Simulation summary

formula; symmetry; method; cell volume per atom [Å³/atom]
NbPtAl2 intermetallic; P4/mmm; optB88-vdW; 16.0
strontium lutetium silver selenide (SrLuAgSe3); Cmcm; DFT (LDA); 23.2
ordered Sr0.5Ba0.5O2; C2/m; DFT (r2SCAN); 15.2
CuAlC4N4; P-43m; MS1; 19.9
TiReSeTe3; P3m1; DFT (LDA); 23.2
CaCu2AgZn2 intermetallic; P-3m1; HSE03; 18.0
Hf4PbSiAs6; I-42m; PET-OMat-S (machine-learned potential); 19.8
NbRh2 intermetallic; Fd-3m; SG4; 15.2